DFT results

When RePt3 (space group R-3m) is calculated with r2SCAN, the average volume per atom is 15 Å^3/atom. When La3Cu4ScO8 (space group P63/mmc) is calculated with r2SCAN, the mass density is 5.25 g/cm3, the energy above the lowest-energy combination of other phases is 76 meV atom⁻¹ and the energy of cohesion is 5.86 eV per atom. We ran strained cells' levels (r2SCAN, without spin-orbit coupling) on AgAuGaAlTe4 (space group I-4) (temperature: 600, bands: hse06, carriers: holes, doping: 19) and found that its deformation potential E_def of the valence band is 2.2 eV. We ran G0W0 with spin-orbit coupling on NbSI2 (space group C2) and found that its theoretical bandgap energy is 1.4 eV. We ran HSE06 on Sn17Te7S24Cl20 (space group P1) and found that its theoretical bandgap energy is 0.2 eV. We ran r2SCAN on Nb3Tc4Ga2 (space group I4/mmm) and found that its average volume per atom is 15 Å^3/atom. We ran r2SCAN on VW3 (space group Fm-3m) and found that its mass density is 16.44 g/cm3, its energy above the lowest-energy combination of other phases is -2 meV atom⁻¹, its energy of cohesion is 7.24 eV per atom and its DOS at the Fermi level is 0.39 per eV per atom. We ran r2SCAN+U on CuAuO2 (space group P21/c) and found that its theoretical bandgap energy is 0.5 eV.